Task: estimate the HSE06 result for interstitial H in ZrSiO4 [I41/amd] (in its lowest form at each charge) (remark: not checked against measurements).
Answer: (+1/−1) defect level above the top of the valence band 4.75 eV, pressure dependence of the (+1/-1) level above E_V, d(E_T − E_V)/dP 3 meV/GPa and linear pressure coefficient of E_CBM − ε(+1/-1) 24 meV/GPa

Task: estimate the r2SCAN with half a core hole result for an O atom (neighbours Ga at 1.81 Å (which has 4 O), Zn at 1.92 Å (4 O), Zn at 1.95 Å (4 O)) in In-Ga-Zn oxide (amorphous, 1:1:4 metal atomic ratio) (defect-free, melt-quenched sample 4, broadened by 1 eV, energy scale aligned to the experimental peak of ZnO) (remark: not checked against measurements; a learned potential made the glass).
Answer: O K-edge absorption cross section at the 1st of 2 peaks 1.26 Mb and maximum cross-section σ_max of O K-edge absorption peak 2 of 2 0.44 Mb

Task: estimate the LAK result for orthorhombic Sc4BCl6 [#55] (geometry optimized at the r²SCAN level, axis convention c < a < b).
Answer: average Fermi velocity 2.56 ×10⁵ m/s

Task: estimate the optB88-vdW//rev-vdW-DF2 result for Mo(NH)Br4 on Mo/N-terminated β-Mo2N(001) (remark: the same calculation in rev-vdW-DF2 missed its lab check).
Answer: ΔE_f [Mo(s), HBr(g), NH3(g), H2(g) reference] -7.48 eV